Simulation summary

LAK with a full core hole on r2SCAN geometries run on InGaZnO4 in the amorphous state, hydroxyl's O at interstitial H (charge +1) (remark: such values missed their lab check; a learned potential made the glass; some sites aren't minima in HSE06; some sites include a lasting rearrangement of the glass) finished: centre of gravity of the oxygen K-edge absorption spectrum in the range 528–548 eV (broadened by 1 eV, calibrated to the experimental ZnO peak), mean for the 7 sites with 1 Ga and 2 Zn nearest neighbours = 539.56 eV, centre of gravity of the oxygen K-edge absorption spectrum in the range 528–548 eV (broadened by 1 eV, calibrated to the experimental ZnO peak), mean for the 6 sites with 2 In and 1 Ga nearest neighbours = 539.34 eV, centre of gravity of the oxygen K-edge absorption spectrum in the range 528–548 eV (broadened by 1 eV, calibrated to the experimental ZnO peak), mean for the 4 sites with 2 In and 1 Zn nearest neighbours = 539.50 eV, O K-edge NEXAFS centroid position (528 to 548 eV, broadened by 1 eV, energy axis calibrated on the experimental ZnO peak, mean of the 3 absorbing sites with a first coordination shell of 3 In) = 539.01 eV, centre of gravity of the oxygen K-edge absorption spectrum in the range 528–548 eV (broadened by 1 eV, calibrated to the experimental ZnO peak), mean for the 8 sites with 1 In and 1 Ga nearest neighbours = 539.51 eV, O K-edge XAS centroid (528–548 eV, 1 eV broadening, calibrated to the measured ZnO peak, averaged over the 8 O sites bonded to 1 In, 1 Ga and 1 Zn) = 539.34 eV